Calculated properties

Calculations on dissolved Si in HfB2 [P6/mmm] (rich limits set by the pure elements or spontaneous vacancies, ignoring other compounds) with PBEsol on r2SCAN geometries (remark: the same calculation in r2SCAN missed its lab check; may not be converged with the cell's size; this route is in doubt) yield a Q (V_Hf mechanism, equilibrium, Hf-rich, from the most stable site) of 14.12 eV and an activation energy for Hf-vacancy-mediated diffusion at equilibrium under B-rich conditions, referenced to the most stable site of 6.03 eV.